formula & space group & case & functional & remark & result \\
\hline
Ag3Sb & Pmmn & (100) surface, 7.2 Å film & PBE & - & density of states within about 0.2 eV of the Fermi energy 0.351 states/eV per atom \\
FeNiRbAs2 & I-4m2 & - & PBE & - & density of states within about 0.2 eV of the Fermi energy 0.511 states/eV per atom \\
NiTh & - & (100) film, approximately 14 Å thick, with La on the outermost Th sites & PBEsol & - & density of states within about 0.2 eV of the Fermi energy 1.046 states/eV per atom \\
MoP & P-6m2 & - & LDA & - & density of states within about 0.2 eV of the Fermi energy 0.382 states/eV per atom; average Fermi velocity 6.339 10⁵ m/s \\
L12 Ni3Mn & - & - & PBE & doubtful & density of states within about 0.2 eV of the Fermi energy 1.008 states/eV per atom; average Fermi velocity 2.389 10⁵ m/s \\
WTa(010) & Cmmm & film 13.9 angstroms in thickness & PBE & - & density of states within about 0.2 eV of the Fermi energy 0.862 states/eV per atom \\
NiPdGe(001) & P4/nmm & film 6.2 angstroms in thickness & PBE & doubtful & density of states within about 0.2 eV of the Fermi energy 0.086 states/eV per atom \\
Fe2Ni & P-3m1 & - & revPBE & - & density of states within about 0.2 eV of the Fermi energy 1.200 states/eV per atom; average Fermi velocity 2.676 10⁵ m/s; spin polarisation in the vicinity of the Fermi level -58.85 %; largest local magnetic moment (spin contribution) 2.474 Bohr magnetons \\
Ga3Nb(100) & I4/mmm & film 3.8 angstroms in thickness & WC & - & density of states within about 0.2 eV of the Fermi energy 0.788 states/eV per atom \\
NiPtS2 & R3m & sheet, number of layers: 2 & LDA & - & density of states within about 0.2 eV of the Fermi energy 0.547 states/eV per atom \\
CuAu I(110) & - & film 6.0 angstroms in thickness & PBEsol & doubtful & density of states within about 0.2 eV of the Fermi energy 0.391 states/eV per atom \\
Al4TaTi(010) & Amm2 & film 9.7 angstroms in thickness & PBE & - & density of states within about 0.2 eV of the Fermi energy 0.531 states/eV per atom \\